Simulation summary

Ba4SiGe (space group R-3m), neutral Ba vacancy (next to 3 Ge and 1 Si), 24-atom cell, from the pure elements by DFT-PBEsol → formation energy 1.9 eV